Simulation summary

PET-OMat-S (machine-learned potential) predicts that FeSeS (space group Pmn21) has a lowest zone-center optical phonon frequency (negative if imaginary) of 161.2 1/cm, a lattice thermal conductivity (κxx + κyy + κzz)/3 at 300 K of 24.36 W/m·K and an average lattice thermal conductivity of the isotopically pure crystal at 300 K of 27.06 W/m·K.